Within r2SCAN+rVV10, a Re(0001)/TiO2-terminated cubic perovskite-structured SrTiO₃(001) stack is found to have an interfacial spacing d of 1.83 Å.